Calculated properties

Compound; Space group; Functional; Lowest Γ-point phonon frequency excluding acoustic modes (imaginary reported as negative) [1/cm]
TaRuNiAl; P4mm; PBEsol; 134.4